{"formula": "SrAu₂Al₂", "sg": "I4/mmm", "case": "(100) face, 4.3 Å film", "xc": "r2SCAN meta-GGA", "mean distance to the nearest neighbour [Å]": 2.666, "distance between the film's outermost nuclei [Å]": 2.311, "shortest distance between two atoms [Å]": 2.511}
{"formula": "La₂Co₂GeSi", "sg": "P4mm", "xc": "DFT (PBEsol)", "lattice constant a [Å]": 4.059, "lattice constant c [Å]": 7.083}
{"formula": "HfTiF₆", "sg": "Fm3̄m", "case": "substitutional sulfur impurity at the fluorine site, 1 in 24", "xc": "r2SCAN meta-GGA", "density of states within about 0.4 eV of the Fermi level [states/eV per atom]": 0.270, "spin polarisation near the Fermi level [%]": 100, "net spin moment of the cell [μB]": 7, "largest spin moment on one atom [μB]": 1.392}
{"formula": "Nb₃Mo₄", "sg": "R3m", "case": "neutral niobium monovacancy (site 3 of 3), 28-atom cell, Mo-rich", "xc": "HSE06 hybrid DFT", "remark": "doubtful: it includes the strain energy of another functional's geometry", "formation energy [eV]": 4.40}
{"formula": "SrGeSe3", "sg": "C2/m", "case": "(001) surface, 18.8 Å film", "xc": "r2SCAN+D3(BJ)", "remark": "doubtful: it includes the strain energy of another functional's geometry", "surface energy [J/m2]": 0.31}
{"formula": "AgAu₅Zn₃Ga₆", "sg": "P31m", "case": "middle pair", "xc": "r2SCAN+SOC", "remark": "doubtful: it includes the strain energy of another functional's geometry", "interaction energy of the pair (negative for attraction) [eV]": -0.021}
{"formula": "InGa2PAs2", "sg": "P3m1", "xc": "HSE12s", "computed widest gap near the Fermi level [eV]": 0.717, "computed gap between filled and empty levels [eV]": 0.717}
{"formula": "Hf₃Zr₂S₉Se", "sg": "P3m1", "xc": "r2SCAN+D3(BJ)", "lattice constant a [Å]": 3.658, "lattice constant c [Å]": 29.48}
{"formula": "HgTlCl", "sg": "P4/nmm", "case": "(100) face, 6.5 Å film", "xc": "HSE12", "ionization potential [eV]": 5.76}
{"formula": "inverse spinel NiGa₂O₄", "sg": "Imma", "case": "substitutional nitrogen impurity at the oxygen site (next to 3 Ga and 1 Ni), 1 in 16", "xc": "r2SCAN meta-GGA", "remark": "not the ground state", "substitution energy [eV]": 3.85}
{"formula": "Co₂Cu₅", "sg": "C2/m", "case": "(001) face, 7.6 Å film", "xc": "PBEsol+DMFT", "largest lasting moment of a d shell in the paramagnet [μB]": 1.734, "largest instantaneous moment of a d shell [μB]": 1.880}
{"formula": "Ba₂BiTaO₆", "sg": "R3̄", "case": "substitutional sodium impurity at the tantalum site, 1 in 4", "xc": "r2SCAN meta-GGA", "substitution energy [eV]": 9.04}